vdW-DF predicts that Cl substituting for B in YRh3B2 in P6/mmm (1 in 12) (remark: doubtful: it includes the strain energy of another functional's geometry) has a substitution energy of 1.31 eV.

mBEEF predicts that Ba incorporated on the Cs sublattice (BaCs) in CsK₂CoO₂ in I4/mmm (site fraction 1/5) (remark: doubtful: it includes the strain energy of another functional's geometry) has a substitution energy of 0.76 eV.

PET-OMat-S (machine-learned potential) gives Au incorporated on the Pt sublattice (AuPt) (next to 12 Pt) in Pt₇Cu in Fm-3m (site fraction 1/28) a substitution energy of 0.52 eV.

SevenNet-0 (machine-learned potential) gives Br incorporated on the Cl sublattice (BrCl) in KClF₆ in R-3 (site fraction 1/4) a substitution energy of -2.52 eV.

optB88-vdW predicts that Zn incorporated on the Al sublattice (ZnAl) in TaFe₂Al in P4/mmm (site fraction 1/8) (remark: doubtful: it includes the strain energy of another functional's geometry) has a substitution energy of 1.33 eV.

r2SCAN gives Cs incorporated on the Ba sublattice (CsBa) (8-fold site) in Ba₃SiO₅ in I4/mcm (site fraction 1/12) a substitution energy of 4.33 eV.

LDA predicts that N incorporated on the O sublattice (NO) (next to 3 Ni) in Ni₃ZnO₇ in R-3 (site fraction 1/28) (remark: doubtful: it includes the strain energy of another functional's geometry) has a substitution energy of 3.09 eV.

MACE-MPA-0 (machine-learned potential) predicts that As incorporated on the S sublattice (AsS) (site 1 of 2) in Cu₂CdSiS₃Te in Cm (site fraction 1/12) has a substitution energy of 1.15 eV.